DFT results

1. cobalt platinum silicide CoPt2Si6 (Immm, No. 71): GGA-PBEsol volume 14.6 Å³ per atom
2. boron nitride (Fmm2, No. 42), 2D sheet, layer count 3: rev-vdW-DF2 ionization energy 5.88 eV
3. face-centered cubic elemental rhodium(311), d_slab = 11.4 Å: MEAM (force field) surface energy 2.95 J/m²
4. ScNbO4 (C2/c): GGA-PBE volume 11.3 Å³ per atom
5. ordered PbS0.5Se0.5 (R-3m, No. 166), neutral interstitial H atom, 28-atom supercell under +1.5% (0001) biaxial strain ({111} of the parent cubic lattice), pure-element chemical potentials: PW91 (remark: doubtful: it includes the strain energy of another functional's geometry) formation energy 0.92 eV
6. Al5GaNP2As3 (Cm, No. 8), neutral Ga self-interstitial, 36-atom simulation cell, with respect to the elemental phases: PBE+D3(BJ) (remark: doubtful: it includes the strain energy of another functional's geometry) formation energy 1.23 eV
7. diindium trisulfide(0001) (R-3c, No. 167), d_slab = 11.7 Å: RPBE (remark: doubtful: it includes the strain energy of another functional's geometry) surface energy 0.00 J/m²
8. HfPtSi2 (Pmc21), neutral Si-on-Pt antisite, 32-atom cell, from the pure elements: r2SCAN meta-GGA formation energy 2.30 eV